Simulation summary

WMoRu$_4$Ag$_2$ (No. 38) was studied in r2SCAN, where its phonon-limited resistivity at 300 K equals 72.5 μΩ cm.
β-Ta2H (C222) was studied in PBEsol, where its phonon-limited resistivity at 300 K equals 11.1 μΩ cm.